Within rev-vdW-DF2, CHCCHCHC(ads) on Al-terminated CuAl2(001), θ phase is found to have a net Bader charge of the adsorbate of -3.68 e, a ΔΦ (after minus before adsorption) at one adsorbate per 1.46 nm² of -0.06 eV and a highest harmonic vibrational frequency of the adsorbate of 3002 1/cm.

the reaction Co(iPr-amd)2* → Co(CH3CH(CH3)NC(CH2)NCH(CH3)CH3)(iPr-amd)* + H* on Si-terminated CoSi2(111) (iPr-amd: N,N'-diisopropylacetamidinate) was studied in optB88-vdW//rev-vdW-DF2 (remark: this method puts whole depositions too far uphill), where its energy change of the surface reaction, each species adsorbed on its own equals -0.62 eV.

Within rev-vdW-DF2 on r²SCAN+rVV10 geometries, one Ru atom on free-standing monolayer h-BN with a four-atom hole (one N and its three neighbours) whose 6 rim atoms are replaced by O (remark: not checked against measurements; the top is a crossing of two electronic states; assumes that the spin changes freely) is found to have an energy barrier for passing through the monolayer from the landing site of 0.93 eV.

One triplet O2 molecule in hydrogenated amorphous silicon carbide (SiC:H) with 42% H (modelled as Si40C44H60) (at one cell's bottleneck, in a ring of 9 Si and 9 C atoms, centred 1.55 Å from the nearest atom of the undisturbed glass, closest contact O to H 1.79 Å, at the transition state) was studied in r²SCAN+rVV10 (remark: the glass is a bond-switching model; the search can miss sites where the gas takes an electron or reacts), where its highest harmonic eigenfrequency of the guest with the glass immobilised equals 1490 1/cm, its 2nd highest harmonic frequency of the guest (host atoms fixed) equals 340 1/cm, its 3rd highest harmonic normal-mode frequency of the gas species with the glass network fixed equals 220 1/cm, its 4th highest harmonic frequency of the guest (host atoms fixed) equals 180 1/cm and its 5th highest harmonic frequency of the guest (host atoms fixed) equals 130 1/cm.

An O atom (bonded to 3 In and 1 Zn at 1.91 to 2.27 Å) in amorphous In-Zn-O with In:Zn = 2:1 (defect-free, melt-quenched sample 2) was studied in r2SCAN (remark: such values missed their lab check; a learned potential made the glass), where its ¹⁷O quadrupolar coupling constant C_Q equals -1.79 MHz and its ηQ equals 0.64.

An In atom (bonded to 5 O; 3.48 Å from the defect) at an O vacancy holding two H (charge 0; as two H on metals; the missing O was bonded to 1 In and 3 Zn; nearest metals Zn at 1.9 Å, In at 2.0 Å, Zn at 2.1 Å, Zn at 2.9 Å and Zn at 3.1 Å) in low-density a-InGaZnO4 (ρ = 4.75 g/cm³) was studied in r2SCAN (remark: not checked against measurements; a learned potential made the glass; with the core hole its sign may differ), where its initial-state indium 1s core-electron binding energy minus its mean value in the film without defects equals 0.15 eV and its initial-state chemical shift of the In 1s XPS binding energy from the same atom's defect-free value equals -0.02 eV.

The reaction SiH3CH3(g) → SiH2CH3* + H* (dissociative adsorption; SiH2CH3 goes to the C atom and H to the Si atom) at an atom of a step's edge and a top atom bonded to it (bare C and bare Si) on stepped 4H-SiC(0001) surface with bilayer steps, H-terminated except at the reaction site (A = 2.62 nm² per surface cell) was studied in transition-state theory on rev-vdW-DF2//r²SCAN+rVV10 (remark: r2SCAN+rVV10 missed its lab check on barriers), where its log10 of the reaction rate per free site in s⁻¹ from the gas at 1 Torr and 1100 °C equals 2.4, its log10 of the reaction rate per free site in s⁻¹ from the gas at 1 Torr and 1350 °C equals 2.3, its log10 of the reaction rate per free site in s⁻¹ from the gas at 1 Torr and 1600 °C equals 2.3, its log10[k(1100 °C)/s⁻¹], starting from the adsorbed state equals 10.8, its log10[k(1350 °C)/s⁻¹], starting from the adsorbed state equals 10.9 and its log10[k(1600 °C)/s⁻¹], starting from the adsorbed state equals 11.0.

An O atom (neighbours Ga at 1.87 Å (which has 4 O), Zn at 2.01 Å (4 O), Ga at 2.15 Å (5 O), In at 2.22 Å (5 O)) in non-crystalline In–Ga–Zn oxide with [In]:[Ga]:[Zn] = 1:1:2 (defect-free, melt-quenched sample 3) was studied in HSE06 ΔSCF on r²SCAN geometries (remark: not checked against measurements; a learned potential made the glass), where its O 1s core-level shift (CLS) from the mean O binding energy in the pristine film equals 0.43 eV.

the vapor-phase elimination of atomic I from IrOI to give IrO was studied in B2GP-PLYP-D3(BJ)//ωB97X-D3(BJ) (remark: not checked against measurements; a ground state's spin is unsure), where its bond dissociation energy at 0 K equals 2.89 eV.

Within RPBE//r²SCAN+rVV10, the etch step *AlH + *H → AlH2(g) (the Al is an adatom, and takes H from the terrace) on Al(111) with a terrace H coverage of 8.2 nm⁻² (surface area of 1.10 nm² per cell) (remark: not checked against measurements) is found to have an energy barrier of 0.16 eV and a transition-state energy relative to the adsorbed products of 0.53 eV.

The removal of one surface atom as NiI2(g) on initially clean NiSi(010) (Pnma setting, b the shortest axis) after adsorption of 10.6 I/nm² (surface area of 1.13 nm² per cell) was studied in RPBE//r²SCAN+rVV10 (remark: not checked against measurements; a rebuilt layer, which a real surface needn't reach; an upper bound; the starting surface has a lower form), where its removal energy at the easiest site found, with any ligands taken from the surface equals 0.59 eV.

Within transition-state theory on optB88-vdW//r²SCAN+rVV10, HfCl4 adsorbed on a full inhibitor layer of acetylacetone (enol) (bound by Hacac → C5H7O2* + ½ H2; 3.4 per nm²), less one molecule per cell, on clean TiN(100) (A = 1.78 nm² per cell) (remark: not checked against measurements; it binds more strongly between the inhibitors; with estimated vibrations) is found to have a log10 of the molecular desorption rate constant in s⁻¹ at 150 °C of 12.1 and a log10 of the molecular desorption rate constant in s⁻¹ at 250 °C of 13.0.